- H-terminated diamond(111) with a single H on every uppermost C atom, etch step (*C)3CH + HCl(g) → (*C)3CCl + H2(g) (HCl replacing H), lateral cell size: 0.88 nm²: r2SCAN+rVV10 (remark: the saddle may be that of another motion; charges from the smooth valence density) Bader charge of the reacting C atom at the transition state -0.04 e, Bader charge of the reacting Cl atom at the transition state -0.73 e